Calculated properties

r2SCAN+U gives Y₂MnHfO₆ (P2₁/c) a bulk modulus of 152 GPa.

DFT (r2SCAN) gives Gd3CoAl3Ge2 (P-62m) an electrons per atom (filled shells, Al 3p) of 2.1, a band centre from the Fermi level (filled shells, Al 3p) of -3.27 eV, an electrons per atom (filled shells, Ge 4s) of 1.3, a band centre from the Fermi level (filled shells, Ge 4s) of -8.92 eV, an electrons per atom (filled shells, Ge 4p) of 3.0 and a band centre from the Fermi level (filled shells, Ge 4p) of -2.75 eV.

DFT (r2SCAN) gives Sc₃PdPtIn₃ (P-6) an electrons per atom (filled shells, In 5s) of 1.2, a band centre from the Fermi level (filled shells, In 5s) of -5.85 eV, an electrons per atom (filled shells, In 5p) of 2.4 and a band centre from the Fermi level (filled shells, In 5p) of -2.74 eV.

DFT (r2SCAN) predicts that YRhAl (P-62m) has a mean Bader charge (Y) of 1.63 e, a mean Bader charge (Rh) of -2.64 e and a mean Bader charge (Al) of 1.01 e.

DFT (r2SCAN) gives CaEuU₂O₈ (R-3m) an energy of formation of -3.5 eV/atom.

DFT (r2SCAN) gives Ba₄Pd₄Si₃ (C2/c) a mean Bader basin volume (Ba) of 28.3 Å³, a mean Bader basin volume (Pd) of 26.4 Å³ and a mean Bader basin volume (Si) of 23.4 Å³.

DFT (r2SCAN) predicts that Y₂RhSn (P2₁/m) has a bulk modulus of 76 GPa.

DFT (r2SCAN) gives AgAuS3 (P21/c) a mean Bader charge (Ag) of 0.46 e, a mean Bader charge (Au) of 0.13 e and a mean Bader charge (S) of -0.20 e.

DFT (r2SCAN) predicts that Li₆Gd₂UN₆ (P-31m) has a mean Bader basin volume (Li) of 3.2 Å³, a mean Bader basin volume (Gd) of 15.1 Å³, a mean Bader basin volume (U) of 15.1 Å³ and a mean Bader basin volume (N) of 18.2 Å³.

hybrid DFT (HSE06) gives Sr₃CaSb₂S (Immm) a computed least direct gap of 1.62 eV, a computed band gap with spin-orbit coupling of 1.23 eV and a computed least direct gap with spin-orbit coupling of 1.52 eV.

hybrid DFT (HSE06) gives NiPdTe₃ (Pm) a computed band gap of 0.0 eV.

DFT (r2SCAN) predicts that NbSn5 (Pmma) has an electrons per atom (filled shells, Nb 4d) of 4.6, a band centre from the Fermi level (filled shells, Nb 4d) of -1.88 eV, an electrons per atom (filled shells, Sn 5s) of 1.5, a band centre from the Fermi level (filled shells, Sn 5s) of -6.91 eV, an electrons per atom (filled shells, Sn 5p) of 2.4 and a band centre from the Fermi level (filled shells, Sn 5p) of -3.06 eV.

DFT (r2SCAN) predicts that YMo2Ga2 (I4/mmm) has an electrons per atom (filled shells, Ga 4p) of 2.3 and a band centre from the Fermi level (filled shells, Ga 4p) of -2.79 eV.

DFT (r2SCAN) predicts that MgPd₃Cu₂ (P-3m1) has an energy of formation of -0.4 eV/atom.

DFT (r2SCAN) gives ScNiPtZn (I-4m2) a permittivity at 633 nm (ε1) of -4.2 and a permittivity at 633 nm (ε2) of 21.

DFT (r2SCAN) predicts that LiMgSbO₄ (Imma) has an electrons per atom (filled shells, Sb 5s) of 0.8, a band centre from the valence band top (filled shells, Sb 5s) of -7.39 eV, an electrons per atom (filled shells, Sb 5p) of 1.1, a band centre from the valence band top (filled shells, Sb 5p) of -4.11 eV, an electrons per atom (filled shells, O 2p) of 5.2 and a band centre from the valence band top (filled shells, O 2p) of -1.88 eV.